First-principles data

| Formula | Symmetry | Case | Functional | Remark | Result | experiment |
|---|---|---|---|---|---|---|
| LaRu3IrSb12 | R-3 | temperature: 300 | r²SCAN | - | κL along c at 300 K (r2SCAN-BTE) 2.33 W/(m K) | - |
| fergusonite NbLaO4 | C2/c | temperature: 600 | r²SCAN | - | lattice thermal conductivity along the most conductive direction at 600 K (BTE, r2SCAN) 1.92 W/(m K); r2SCAN-BTE orientationally averaged lattice thermal conductivity at 600 K in the isotopically pure limit 1.73 W/(m K); four-phonon scattering fraction for heat-carrying modes at 600 K from the Boltzmann transport equation with r2SCAN 30.0 %; thermal-conductivity-weighted median phonon mean free path at 600 K from r2SCAN BTE calculations 1.8 nm; κ_lat along the a axis at 600 K from the phonon Boltzmann equation in r2SCAN 1.82 W/(m K); phonon thermal conductivity along b at 600 K from r²SCAN Boltzmann transport calculations 1.50 W/(m K) | - |
| gallium telluride (Ga2Te) | P4_2/ncm | - | r²SCANh | - | magnetic moment 0.00 μ_B/atom | - |
| Pb2ScSbO6 | Pa-3 | - | r²SCAN | - | density ρ 8.34 g/cm3; E_compound − E_competing phases 32 meV/atom; cohesive energy per atom 4.97 eV per atom | - |
| HfTaMn3Co5Sb5 | Imm2 | - | r²SCAN | the magnetic order is undecided | maximum local moment m_max 3.88 Bohr magnetons; saturation magnetization 0.45 T; absolute DOS spin polarization at EF 99 %; energy by which FM order is favored over the best competing order 3.9 meV per magnetic atom | - |
| calcium gallium nitride (CaGaN) | P4/nmm | - | r²SCAN | - | magnetic moment 0.00 μ_B/atom | - |
| Cu5O10As2 | P-1 | - | r²SCAN+U | - | min. optical phonon freq. (Γ point) 77 cm-1 | - |
| hafnium palladium germanide (HfPdGe) | F-43m | - | r²SCAN | - | bulk modulus B0 149 GPa | - |
| CsMgGaTe3 | Cmcm | - | optB86b-vdW | - | calculated smallest direct gap 0.54 eV | - |
| ordered AgGa0.5Al0.5O2 | P-3m1 | - | r²SCAN | - | V/N 11.5 Å3/atom | - |
| yttrium sulfide (YS2) | P2_1/c | - | r²SCAN+rVV10 | - | E_form -2.04 eV per atom | - |
| Pa2Si2O9 | Pmmn | (101)-oriented surface | r²SCAN | - | surface formation energy 0.73 J m⁻² | - |
| bismuth titanium oxide (Bi4Ti3O12) | I-43d | - | Slack's formula on r²SCAN's elastic constants | - | lattice thermal conductivity estimated with the Slack equation at 300 K 2.0 W/(m K) | - |
| Li-Pt-Ga compound LiPtGa | P-3m1 | (10-10)-oriented surface | GGA-PBEsol | - | surface formation energy 1.07 J m⁻² | - |
| silver arsenide (AgAs2) | P2_1/c | - | HSE | - | calculated band gap 0.94 eV | - |
| BeWN2 | R3m | temperature: 300, mass of: Be, mass: 2.0 | Boltzmann equation in r²SCAN, with Be's mass set to 2 | - | Tr(κph)/3 at T = 300 K from the phonon Boltzmann equation at the r2SCAN level, with one atomic species assigned a different mass 116.46 W/(m K); maximum directional κL at 300 K from the r2SCAN phonon Boltzmann transport equation with one element's mass modified 124.30 W/(m K); lowest directional κL at 300 K (r2SCAN, phonon BTE, mass of one element altered) 100.79 W/(m K); r2SCAN-BTE phonon thermal conductivity anisotropy factor (highest/lowest direction) at 300 K after changing the atomic mass of one element 1.23; κ_lat (avg., isotopically pure, 300 K, r2SCAN-BTE, mass of one element modified) 127.04 W/(m K); average phonon linewidth-to-frequency ratio at 300 K from the r2SCAN Boltzmann transport equation with the mass of one element modified 0.80 % | - |
| tantalum palladium selenide (Ta3Pd2Se) | P4/nmm | - | Meep, on r²SCAN | - | extinction ratio of the wire-grid polariser at a wavelength of 248 nm 33.7 dB; TM transmittance of the wire-grid polarizer at 248 nm 46 % | - |
| RaNbO3 | P63/mmc | - | r²SCAN | - | density ρ 6.68 g/cm3; E_compound − E_competing phases 601 meV/atom; cohesive energy per atom 5.70 eV per atom; N(EF) 0.40 per eV per atom | - |
| ordered CdSe0.25S0.75 | Pmn2_1 | - | r²SCAN+rVV10 | - | density ρ 5.02 g/cm3; E_compound − E_competing phases 2 meV/atom; cohesive energy per atom 2.93 eV per atom | - |
| epsilon-Bi2O3 | - | - | r²SCAN | - | density ρ 8.51 g/cm3; E_compound − E_competing phases -40 meV/atom; cohesive energy per atom 3.90 eV per atom | Bi2O3 (P21/c): cohesive energy 1735.6 kJ/mol, or 3.5977 eV per atom (298 K, enthalpy of atomisation at 298.15 K); Bi2O3 (α (bismite), P21/c): density 9.37 g/cm³ (calculated from unit cell, X-ray density) |
| Zr5Te3I | Cm | - | r²SCAN | - | V/N 25.3 Å3/atom | - |
| Mn2LaNaAs2O | P4/nmm | - | r²SCAN | - | density ρ 5.27 g/cm3; E_compound − E_competing phases 0 meV/atom; cohesive energy per atom 4.41 eV per atom | - |
| ordered Sr0.5Ca0.5NiH3 | Fm-3m | - | r²SCAN | - | ρ0λ 13.9 10⁻¹⁶ Ω m²; resistivity times electron mean free path along the axis where the product is smallest 13.9 10⁻¹⁶ Ω m²; ρλ along the worst axis 13.9 10⁻¹⁶ Ω m²; transport spin polarization (negative if minority spins dominate) 0.00 % | - |
| ordered W0.5Mo0.5OS | Pmc2_1 | (100)-oriented surface | r²SCAN+rVV10 | - | work function Φ 5.60 eV | - |